Calculated properties

[PBEsol+DMFT] intermetallic NiAg7 (Fmmm): largest long-lived d-shell local moment in the paramagnetic state = 0.402 Bohr magnetons, largest instantaneous d-shell moment m_inst = 0.990 Bohr magnetons, quasiparticle mass renormalization = 1.733
[PBEsol+DMFT] iridium nickel boride Ir3NiB3 (R-3): largest long-lived d-shell local moment in the paramagnetic state = 0.051 Bohr magnetons, largest instantaneous d-shell moment m_inst = 1.047 Bohr magnetons